First-principles data

RbIO3 (R3m), on the lattice of KIO3 / DFT-PBEsol / mean electronic relative permittivity: 4.261 / long-wavelength refractive index (mean over directions): 2.064 / birefringence (extraordinary less ordinary index): -0.164
Ca3 F2 Sn1 (Cmcm) / r2SCAN+D3(BJ) (remark: doubtful) / mean electronic relative permittivity: 9.033 / long-wavelength refractive index (mean over directions): 3.006
Ag2 O6 P1 V1 (C2/m) / DFT-r2SCAN / mean electronic relative permittivity: 4.592 / long-wavelength refractive index (mean over directions): 2.143
Ag2 Al1 Ga1 S3 Te1 (P1) / DFT-PBEsol (remark: doubtful) / mean electronic relative permittivity: 7.791 / long-wavelength refractive index (mean over directions): 2.791
Mg2Zn4S2Te3Se (C2) / DFT-r2SCAN / mean electronic relative permittivity: 6.056 / long-wavelength refractive index (mean over directions): 2.461
B1 Cu2 Ga1 Se4 (I-4) / DFT-PBEsol (remark: doubtful) / mean electronic relative permittivity: 10.69 / long-wavelength refractive index (mean over directions): 3.269
InGa2AlP4 (P-42m) / r2SCAN+D4 / mean electronic relative permittivity: 8.922 / long-wavelength refractive index (mean over directions): 2.987
Ag1 Al2 Cu1 Te4 (I-42m) / DFT-PBEsol (remark: doubtful) / mean electronic relative permittivity: 9.939 / long-wavelength refractive index (mean over directions): 3.153
Mg2 P1 Rb2 Sb1 (P4mm) / BLYP (remark: doubtful) / mean electronic relative permittivity: 7.159 / long-wavelength refractive index (mean over directions): 2.676
Cs4TlI3Cl2 (P1) / DFT-PBEsol / mean electronic relative permittivity: 3.057 / long-wavelength refractive index (mean over directions): 1.748
NaAlO2 (I-42d) / AK13 / mean electronic relative permittivity: 2.285 / long-wavelength refractive index (mean over directions): 1.512 / birefringence (extraordinary less ordinary index): 0.015 [measured: NaAlO2 (Pna21): refractive index 1.566 (at 589 nm)]
brownmillerite Ba$_2$In$_2$O$_5$, +1.2% uniaxial deformation along [100] / r2SCAN+D4 / mean electronic relative permittivity: 4.165 / long-wavelength refractive index (mean over directions): 2.041
Ag1 Li1 O6 Ta2 (R3) / DFT-PBEsol / mean electronic relative permittivity: 5.875 / long-wavelength refractive index (mean over directions): 2.424 / birefringence (extraordinary less ordinary index): -0.013
Au1 Cu1 K2 S2 (C2/m) / EV93 / mean electronic relative permittivity: 4.442 / long-wavelength refractive index (mean over directions): 2.108
RbLi2ScAs2 (P-3m1) / SG4 (remark: doubtful) / mean electronic relative permittivity: 12.75 / long-wavelength refractive index (mean over directions): 3.571
Br3 Cl3 K2 Te1 (Cm) / DFT-PBEsol / mean electronic relative permittivity: 3.808 / long-wavelength refractive index (mean over directions): 1.951
SrNiSeO6 (P312) / DFT (LDA) (remark: doubtful) / mean electronic relative permittivity: 5.808 / long-wavelength refractive index (mean over directions): 2.410
Cd1 Mg3 S4 (P-43m) / DFT-PBEsol / mean electronic relative permittivity: 4.563 / long-wavelength refractive index (mean over directions): 2.136 / birefringence (extraordinary less ordinary index): 0.000
Na3 S2 Se2 Ta1 (Fmm2) / r2SCAN+D3(BJ) / mean electronic relative permittivity: 4.657 / long-wavelength refractive index (mean over directions): 2.158
Hg1 Mg3 Te4 (Amm2) / DFT-PBEsol (remark: doubtful) / mean electronic relative permittivity: 7.677 / long-wavelength refractive index (mean over directions): 2.771
Na2 P1 Se4 Tl1 (I-42m), 2 GPa / DFT (LDA) / mean electronic relative permittivity: 7.401 / long-wavelength refractive index (mean over directions): 2.720 / birefringence (extraordinary less ordinary index): 0.255
A-type La$_2$O$_3$, +3% [11-20] uniaxial strain, lateral dimensions fixed / r2SCAN+D3(BJ)-ATM / mean electronic relative permittivity: 4.433 / long-wavelength refractive index (mean over directions): 2.106 [measured: unstrained La2O3 (P-3m1): electronic permittivity 4 (refractive index squared), refractive index 2.03 (at 589 nm, only one index listed)]
Ba3 Ca1 H4 N4 (I4mm) / DFT-PBEsol / mean electronic relative permittivity: 5.111 / long-wavelength refractive index (mean over directions): 2.261
La1 O6 Sr2 Ta1 (C2/m) / r2SCAN+D3(BJ) / mean electronic relative permittivity: 4.106 / long-wavelength refractive index (mean over directions): 2.026